When Y8BiTe4Se3 [R-3m] is calculated with r2SCAN meta-GGA, the lattice constant a is 8.517 Å and the lattice constant c is 21.12 Å.
We ran DFT (PBEsol) on a neutral missing silver atom (next to 12 Ag) in Ag4Cu3 [R-3m] (in the copper-rich limit, using a cell of 28 atoms) and found that its formation energy is 0.9 eV.
When LiPoO2Br(010) [P21/m] (thickness t = 8.2 Å) is calculated with r2SCAN+rVV10, the surface energy is 0.5 J/m².
We ran DFT (PBEsol) on low-temperature triclinic iridium ditelluride and found that its formation energy is -0.3 eV per atom.
We ran HSE06 hybrid DFT on a (010) slab of Ca2Ga3Al (thickness: approx. 9 Å, indexing: ordered cell, substitution: Zn for outermost Al) (remark: doubtful: this k-mesh is coarse for a metal) and found that its work function is 3.8 eV.
When NiCuAl2 [Fm-3m] is calculated with r2SCAN meta-GGA, the formation energy is -0.5 eV per atom.
When CoAlF6 [R-3] is calculated with PET-OMat-S (machine-learned potential) (remark: without LO-TO splitting), the highest zone-center phonon is 627 cm⁻¹.
We ran vdW-DF3-opt1 on the (10-10) surface of Cu4Al [P-3m1] (9.1 Å film) (remark: doubtful: it includes the strain energy of another functional's geometry) and found that its surface energy is 1.3 J/m².
When platinum replacing aluminum in delafossite copper aluminum oxide [R-3m] (site fraction 1/16) is calculated with r2SCAN meta-GGA, the net spin moment of the cell is 1 μB and the largest spin moment on one atom is 0.588 μB.
When Sr2AsAt [R-3m] is calculated with HSE06 hybrid DFT, the calculated band gap is 2.1 eV.
When tetragonal pentavanadium trisilicide(101) (thickness t = 8.4 Å) is calculated with HSE06 hybrid DFT (remark: doubtful: it includes the strain energy of another functional's geometry), the surface energy is 2.4 J/m².
When a neutral missing platinum atom (next to 8 Al, 1 Ni and 5 Pt) in IrPt2Ni3Al6 [P4mm] (48-atom simulation cell, with respect to the elemental phases) is calculated with HSE06 hybrid DFT (remark: doubtful: it includes the strain energy of another functional's geometry), the formation energy is 1.6 eV.
In the lab, ZnO (P63mc) shows an ionisation energy of 7.82 eV (photothreshold). When zinc oxide(11-20) [R3m] (thickness t = 9.7 Å) is calculated with r2SCAN meta-GGA (remark: doubtful: the cell isn't fully relaxed), the ionization energy is 6.2 eV.
We ran DFT-LDA on Ba8Ir4CuAu3 [R3m] (remark: doubtful: it includes the strain energy of another functional's geometry) and found that its energy of mixing from Ba2IrCu and Ba2IrAu in the R3m structure is -0.567 meV/atom.
We ran HSE06 hybrid DFT on gallium replacing manganese in a sheet of VMn3Te8 (site fraction 1/9) and found that its work function is 5.3 eV.
We ran r2SCAN meta-GGA on the (11-20) surface of Cr2GaC [R3m] (4.2 Å film) (remark: doubtful) and found that its work function is 4.2 eV.